We ran r2SCAN on a crystal of GaSb with zinc doping of 10^19.38 per cm³, thermally annealed at 400 °C following 600 °C growth at anion share 0.6 under hydrogen at 10^−1 bar (remark: in holes, at the solubility limit) and found that its log10 of the doping limit per cm³ is 20.71.
We ran hybrid DFT (HSE06) on Li3O(OH) in Ima2, #46 and found that its calculated band gap is 5.5 eV.
When H–Si–S–Si–CH3 dimers at +0.5% strain is calculated with DFT-PBE, the strain and crowding energy is 0.37 eV per dimer and the ionisation energy is 4.67 eV.
When a NaNi2P2(103) slab in I4/mmm, #139 (non-spin-polarized) is calculated with DFT-PBE, the surface energy is 0.7 J/m2.